DFT results

Compound  Symmetry  Case  Functional  Share of the lattice thermal conductivity that is tunnelling between modes at 300 K by the Boltzmann equation in HSE06, with one element's mass changed [%]  Share of the heat-carrying phonons' scattering that is by four-phonon collisions at 300 K by the Boltzmann equation in HSE06, with one element's mass changed [%]  Free path beyond which half of the heat is carried at 300 K by the Boltzmann equation in HSE06, with one element's mass changed [nm]  Lattice thermal conductivity along a at 300 K by the Boltzmann equation in HSE06, with one element's mass changed [W/(m K)]  Lattice thermal conductivity along b at 300 K by the Boltzmann equation in HSE06, with one element's mass changed [W/(m K)]  Lattice thermal conductivity along c at 300 K by the Boltzmann equation in HSE06, with one element's mass changed [W/(m K)]
magnesium tetraboride  Pnma  temperature: 300, mass of: Mg, mass: 6.1  Boltzmann equation in the hybrid HSE06, with Mg's mass set to 6.1  2.13  9.0  111.9  26.97  38.23  27.93